Calculated properties

DD-PBE0 on HSE06 geometries run on baddeleyite (zirconia), silicon–strontium defect pair (Si_Zr–Sr_Zr), charge -1, spin 1/2, about C1 symmetry, nucleus: Zr with 7 O at 2.03 to 2.24 Å, 2.21 Å from the atom with the most spin (remark: this charge is never the stable one) finished: ⁹¹Zr quadrupole coupling constant C_Q = 29.5 MHz, spin-up minus spin-down electron count in the atom's Voronoi cell = -0.007 electrons